First-principles data

Crystal & Space group & Case & Functional & Electron affinity [eV] \\
\hline
InGaN2 & I-42d & (101) surface, ending in half a plane of N over In, from the bulk band edges & r2SCAN meta-GGA & 4.81 \\
RbNbO3 & P-1 & (001) surface, ending in half a plane of Rb over Rb and O, from the bulk band edges & r2SCAN meta-GGA & 0.43 \\